compound  symmetry  method  N(EF) including spin-orbit coupling [per eV per atom]
KLuCu2Sb2  P-3m1  r²SCAN+rVV10  0.18
Hf4BTe5  C2/m  r²SCAN+rVV10  0.31
HgIn  R-3m  DFT (r2SCAN)  0.43
Ag12Zn3Sn  P4/mmm  DFT (r2SCAN)  0.26